{"compound": "C on O's site with added H near the interface of amorphous Al2O3 on amorphous InGaZn4O7", "system": "0.3 Å into the amorphous Al2O3 from interface 1", "method": "TASK", "remark": "one site in one model; a metastable level in HSE06; the passivant doesn't stay bonded at the defect; includes a wider rearrangement of the stack; an unsure charge correction; the same calculation in HSE06 missed its lab check", "ε(+6/+5) − E_VBM, a-InGaZn₄O₇ [eV]": 0.95}